Computed values

According to r2SCAN, the amorphous phase of Ti<sub>42</sub>C<sub>17</sub>N<sub>41</sub> (nonmagnetic calculation, bond cutoff 0.45 Å above the sum of the covalent radii) (remark: a learned potential made the glass) has a mean number of N neighbours of Ti of 4.38 and a mean Ti-Ti coordination number of 8.33.